Q: What does PET-OMat-S (machine-learned potential) give for Mg2SnSiN4 [I-4] (+1.5% biaxial strain in the (100) plane)?
A: The volume is 12.7 Å³ per atom.

Q: What does MACE-MPA-0 (machine-learned potential) give for In4P2AsSb [Cm]?
A: The formation energy is -0.18 eV per atom.

Task: estimate the r2SCAN result for ordered Ga0.75Al0.25N [R3m].
Answer: hole mass (harmonic mean over directions) 0.488 m_e

Q: What does PBE give for NiAs2S6 [P-31m]?
A: The volume is 18.5 Å³ per atom.

Task: estimate the PBEsol result for ordered Hf0.25Zr0.75Se2 [P-43m] (remark: doubtful).
Answer: hole mass (harmonic mean over directions) 0.321 m_e

Q: What does r2SCAN give for cubic HfO2?
A: The formation energy is -3.72 eV per atom.
Experimentally, HfO2 (phase not stated) has a formation enthalpy of -3.965 eV/atom.

Task: estimate the PBE+D3 result for Al4AsP2Sb [Pmm2] (pressurized to 1.5 GPa).
Answer: electron effective mass 0.27 electron masses

Task: estimate the r2SCAN+rVV10 result for Pb4SSe4Sn [I4mm] (remark: doubtful: it includes the strain energy of another functional's geometry).
Answer: formation energy -0.65 eV per atom

Task: estimate the PET-MAD-S 1.6 (machine-learned potential) result for Mg2AgCd [Fm-3m] (at 8 GPa).
Answer: volume 17.2 Å³ per atom

Q: What does PBE give for ClH2Na2Sb [Pm] (pressurized to 4 GPa)?
A: The volume is 18.1 Å³ per atom.

Task: estimate the PET-OMat-S (machine-learned potential) result for CrFeNi4Pt2 [Pmmm].
Answer: volume 12.4 Å³ per atom

Q: What does PBE+D3(BJ) give for Ga3InS2Se2 [P3m1] (-2.25% (0001) biaxial strain)?
A: The calculated smallest direct gap is 1.426 eV.

Task: estimate the PBEsol result for α-Zr.
Answer: density 6.770 g/cm³, mean distance to the nearest neighbour 3.148 Å, lattice constant a 3.178 Å, lattice constant c 5.116 Å and shortest distance from Zr to another atom 3.148 Å
As measured, it has a density of 6.53 g/cm³ (hcp, 298 K, uncertain) and a = 3.233, c = 5.147 Å (α, hcp, 298 K).

Task: estimate the MACE-MPA-0 (machine-learned potential) result for B5GaN5Sb [P3m1] (remark: doubtful: it includes the strain energy of another functional's geometry).
Answer: formation energy -0.18 eV per atom

Task: estimate the PBEsol result for rock-salt CHf [Fm-3m].
Answer: bulk modulus 255 GPa
As measured, CHf (Fm-3m) has a bulk modulus of 241 GPa (298 K).

Q: What does GFN1-xTB (tight binding) give for As3B7InP5 [Cm]?
A: The lowest optical phonon at the zone centre (negative if imaginary) is -116.2 cm⁻¹.

Q: What does PBE give for GeInNaS4 [P6_3] (pressurized to 4 GPa)?
A: The volume is 26.4 Å³ per atom.

Q: What does r2SCAN+D3(BJ) give for NaCl-type IK (pressurized to 3 GPa)?
A: The electron effective mass is 0.47 electron masses.
Experiment gives IK (Fm-3m) at ambient pressure an electron mass of 0.536 m_e (polaron mass, cyclotron resonance).

Q: What does PBE give for Hf3Sn3N8 [R-3m] (+2% biaxial strain in the (11-20) plane)?
A: The volume is 14.0 Å³ per atom.

Task: estimate the LDA result for AlSb [I-4m2].
Answer: density of states within about 0.2 eV of the Fermi level 0.380 states/eV per atom and mean Fermi velocity 11.79 10⁵ m/s

Task: estimate the r2SCAN result for Pb7Se6Te [C2/m] (remark: doubtful).
Answer: hole mass (harmonic mean over directions) 0.123 m_e

Q: What does LDA give for TaPtS4 [P2/m] (remark: doubtful: it includes the strain energy of another functional's geometry)?
A: The formation energy is -0.72 eV per atom.

Task: estimate the PBE0 result for Al4AsP3 [P-43m] (+1.5% biaxial strain in the (111) plane).
Answer: calculated band gap 2.58 eV

Q: What does HSE03 give for AsCl6CuK2 [Fm-3m]?
A: The calculated smallest direct gap is 2.588 eV.

Task: estimate the r2SCAN result for a sheet of PbZrBr6 (-3% biaxial strain in its plane).
Answer: ionization energy 7.17 eV

Q: What does r2SCAN give for B6Eu [Pm-3m]?
A: The calculated band gap is 0.00 eV.

Task: estimate the optB88-vdW result for CaHfO8Ta2 [P2] (-2.4% uniaxial deformation along [001], cell otherwise fixed).
Answer: hole mass (harmonic mean over directions) 2.610 m_e, energy relative to the unstrained cell 6.020 meV/atom and uniaxial stress, positive in tension -6.537 GPa

Task: estimate the PBEsol+D3(BJ) result for GaS [R3m] (+3.6% uniaxial deformation along [0001], cell otherwise fixed).
Answer: electron effective mass 0.44 electron masses

Q: What does r2SCAN+rVV10 give for beta′-AgCd?
A: The density of states within about 0.2 eV of the Fermi level is 0.242 states/eV per atom.

Q: What does HSE06 give for Ge2N2O [Cmc2_1]?
A: The calculated smallest direct gap is 4.519 eV.

Task: estimate the PBEsol result for Br3Rb4Sb3 [Cm].
Answer: mean distance from the Rb site to its first shell of neighbours 3.753 Å

Task: estimate the PBEsol result for Al5As5B2Sb2 [R3m].
Answer: formation energy -0.16 eV per atom